Computed values

W4ReS9Te (Cm) by DFT (r2SCAN) -> net moment 0.06 μB per atom
MnScSi, (100)-oriented film, about 8 Å thick (on the ordered crystal's own axes), with V for the outermost Mn by SOGGA -> net moment 0.07 μB per atom
VPtSSe3 (Cm) by DFT (LDA) -> net moment 0.14 μB per atom
Ir$_{3}$Cr (No. 194) by DFT (LDA) -> net moment 0.10 μB per atom